DFT results

Formula  Symmetry  System  Theory  Volume per atom [Å³/atom]
GeSi4C  P3m1, no. 156  +2% equibiaxial strain in (0001)  GGA-PBEsol  17.6